Simulation summary

[r2SCAN] zinc-blende CdS: density = 4.711 g/cm³, mean distance to the nearest neighbour = 2.548 Å, lattice constant a = 5.884 Å, mean distance from the S site to its 4 nearest neighbours = 2.548 Å [measured: density = 4.82 g/cm³ (cubic), a = 5.83 Å (cF8)]
[SevenNet-0 (machine-learned potential)] orthorhombic Na2Ge4O9 (Pca21): lowest optical phonon at the zone centre (negative if imaginary) = 36.57 cm⁻¹